{"compound": "La₂Mn₃Si₂", "space_group": "P2₁/c", "method": "PBE", "cell volume per atom [Å^3/atom]": 20.3}
{"compound": "TaSbV₂O₁₀", "space_group": "P4", "system": "-0.8% biaxial strain parallel to (001)", "method": "RPBE", "remark": "doubtful", "hole effective mass m_h* harmonically averaged over directions [m_e]": 2.310}